DFT results

Compound	Space group	System	Functional	Remark	Workfunction [eV]	experimental value
LiAg3	P63/mmc	(10-11) surface, 10.1 Å film	PBE	-	3.49	-
yttrium nickel borocarbide(100) surface	I4/mmm, tetragonal	d_slab = 3.5 Å	LDA	-	4.51	-
monoclinic cupric fluoride(001) surface	-	d_slab = 9.4 Å	r2SCAN	-	7.53	-
HfTa(11-20) surface	R-3m, rhombohedral	d_slab = 10.6 Å	PBEsol	-	3.54	-
HfTaTe₄	-	atomically thin sheet	PBEsol	-	4.58	-
ordered Hf₀.₅Ti₀.₅N(100) surface	P4/nmm, tetragonal	d_slab = 6.3 Å	PBEsol	-	3.05	-
TiPdSi₂(100) surface	Pmn2₁, orthorhombic	d_slab = 3.9 Å	PW91	-	4.57	-
β-molybdenum disilicide(0001) surface	-	d_slab = 8.8 Å	revPBE	-	4.05	MoSi2 (I4/mmm): work function = 4.73 eV
sodium cobalt oxide(010) surface	Pmmn, orthorhombic	d_slab = 6.5 Å	PBEsol	-	3.79	-
MoS2	-	P substituting for S in a sheet, 12.5% P	rVV10	doubtful	6.00	-
zirconium	-	(10-11) slab, thickness ≈ 10 Å, Y substituted for the outermost Zr	r2SCAN	-	3.42	-
ZrSnSe₄	P2/m, monoclinic	atomically thin sheet, layer count 1	PBE+D3(BJ)	-	5.82	-
rock-salt scandium monocarbide(001) surface	-	d_slab = 18.5 Å	r2SCAN	-	4.32	-
Pt₃Au(001) surface	C2/c, monoclinic	d_slab = 9.1 Å	PBEsol	-	5.72	-
HfSSe	-	neutral Se vacancy in a sheet, 36-atom cell	LDA	-	5.09	-
antimony arsenide	-	(11-20) slab, thickness ≈ 10 Å, Bi substituted for the outermost Sb	HSE06	doubtful	4.30	-